Compound & System & Functional & net atomic charge of copper from intrinsic atomic orbitals [e] & Intrinsic atomic orbital charge on the L-lactate ligand [e] & Average IAO charge per water ligand [e] & IAO partial charge of the most positively charged hydrogen atom [e] \\
\hline
aqueous [Cu(C3H5O3)(H2O)2] & distorted T-shaped, singlet, ligand bound by 1 carboxyl O, protonated at alcohol O; ligand, in any protonation state: L-lactate & ωB97M-V/SMD//B3LYP-D4 with no outer waters & 0.73 & -0.78 & 0.02 & 0.442 \\